DFT results

* hexagonal TiB2 (space group P6/mmm, No. 191), F bound to the B vacancy, F coordinated by 3 Ti and 4 B, vacancy formation energy included, F referenced to F2 gas and removed B to elemental B: r²SCAN+rVV10 on rescaled r²SCAN geometries (remark: not checked against measurements) dissolution energy neglecting zero-point vibrations 3.40 eV, energy of solution corrected for zero-point vibrations using r2SCAN frequencies 3.45 eV
* one Ag interstitial in carbon-doped oxide (SiCOH) with a methyl-to-Si ratio of 1/3, +1 charge state, Fermi level at the middle of the gap, averaged over supercells using the most stable site in each: PBEsol on r²SCAN geometries (remark: not checked against measurements; the glass is a bond-switching model) insertion energy relative to bulk Ag 2.27 eV, E_sol (ref. free Ag atom) -0.82 eV
* Ta2O5 in the amorphous state, one triplet O2 molecule, deepest energy well in a single cell, centered 2.5 Å from the closest atom of the undisturbed matrix, with a closest O–O contact of 2.65 Å: r²SCAN+rVV10 (remark: not checked against measurements; a learned potential made the glass; the search can miss sites where the gas takes an electron or reacts) E(host + dissolved gas) − E(host) − E(free gas) -0.21 eV, zero-point energy (ZPE) contribution to the energy of solution 0.04 eV
* orthorhombic ZrSi2 (space group Cmcm, No. 63), B bound to the Zr vacancy, B coordinated by 3 Si + 1 Zr, Si host atoms displaced from ideal positions, incl. vacancy formation energy, references: α-rhombohedral B and pure Zr for the removed atom: RPBE on rescaled r²SCAN geometries (remark: not checked against measurements) dissolution energy neglecting zero-point vibrations 4.26 eV
* Ti3SiC2 (space group P63/mmc), interstitial Rh: DFT (r2SCAN) (remark: not checked against measurements) heat of solution of Rh from bulk rhodium -0.06 eV
* hexagonal NbSi2 (space group P6222, No. 180), Sb_Si: RPBE on r²SCAN geometries (remark: not checked against measurements) solution energy of Sb relative to bulk Sb and bulk Si 1.55 eV
* amorphous GeSe2, one HF molecule, at one cell's lowest site, centred 3.08 Å from the nearest atom of the undisturbed glass, closest contact H to Se 2.29 Å: rev-vdW-DF2 on r²SCAN+rVV10 geometries (remark: not checked against measurements; a learned potential made the glass) E(host + dissolved gas) − E(host) − E(free gas) -0.42 eV
* NbB2 (space group P6/mmm), In on B's site: PBEsol on r²SCAN geometries (remark: not checked against measurements) solution energy of In relative to bulk In and bulk B 7.57 eV